Simulation summary

1. O3 adsorbed on β-Si3N4(0001) with 6.0 Cl and 6.0 NH per nm², coverage 0.67 per nm², intact: r²SCAN+rVV10 (remark: at best metastable, as a reacted form is lower in r2SCAN+rVV10) shortest nonbonded O···Cl distance between adsorbate O and surface Cl 3.06 Å, largest Δd(O-O) on adsorption 0.007 Å